Ta2Hf2C3 [R-3m] / r²SCAN / epitaxial strain on AlN(0001) at the optimal symmetry-conserving lattice match 3.1 % / minimum coincidence cell area A_min on AlN(0001) for misfit up to 2% 109 Å² / epitaxial strain on AlN(0001) (best simple symmetry-preserving lattice match) 3.1 % / ε_misfit on AlN(0001) (best simple lattice match) 3.1 %